Calculated properties

Compound & Symmetry & Method & Average volume per atom [Å3/atom] \\
\hline
B$_4$P$_3$Bi & #38 & DFT (r2SCAN) & 14 \\
MgPb$_2$SnTe$_4$ & #10 & DFT (r2SCAN) & 32 \\